Calculated properties

BaCd2S3 (space group Immm) / PBEsol / lowest q = 0 optical phonon frequency ν_opt (minus sign if imaginary) -124.3 1/cm
beta-PbO2 (space group P42/mnm), +2.4% biaxial strain in the (100) plane / LDA / lowest q = 0 optical phonon frequency ν_opt (minus sign if imaginary) 57.22 1/cm
AgCuGa2S2Te2 (space group C2), using the AgCuIn2S2Te2 cell parameters / r2SCAN / lowest q = 0 optical phonon frequency ν_opt (minus sign if imaginary) 24.29 1/cm
Ca2AuAs (space group Fm-3m) / vdW-DF / lowest q = 0 optical phonon frequency ν_opt (minus sign if imaginary) 82.13 1/cm